Simulation summary

| Compound | Space group | Theory | Electron effective mass m* [mₑ] |
|---|---|---|---|
| K2MnCl5Br | I4mm | r2SCAN+rVV10 | 0.67 |